dissociation of adsorbed C<sub>2</sub>H<sub>6</sub> into 2 adsorbed CH<sub>3</sub> on Mo(321)
functional: RPBE//rev-vdW-DF2
transition-state energy relative to the gas-phase reactant: 1.92 eV

decomposition of surface-bound RuO<sub>4</sub> to surface-bound RuO<sub>3</sub> and O on Ru(0001) with 11.8 coadsorbed H atoms per nm², periodic surface cell of 1.02 square nanometres
functional: r2SCAN+rVV10//rev-vdW-DF2
remark: the same calculation in rev-vdW-DF2 missed its lab check on clean surfaces' barriers
transition-state energy relative to the gas-phase reactant: -3.84 eV

reaction Rh(C2H4)2(Cp)* → Rh(C2H4)(Cp)* + C2H4* on Rh(111) precovered with 5.1 H per nm², periodic surface cell of 1.57 square nanometres
functional: RPBE//rev-vdW-DF2
remark: a lower path, on which other bonds change too, may exist; any barrier to entering the layer is left out; only an estimate, as no saddle converged
transition-state energy relative to the gas-phase reactant: 1.32 eV

the reaction CH3CH2OH* → CH3CHOH* + H* on Ir(111) precovered with 11.6 F per nm², 1.03 nm² cell
functional: r2SCAN+rVV10//rev-vdW-DF2
remark: the same calculation in rev-vdW-DF2 missed its lab check on clean surfaces' barriers; any barrier to entering the layer is left out
transition-state energy relative to the gas-phase reactant: -1.83 eV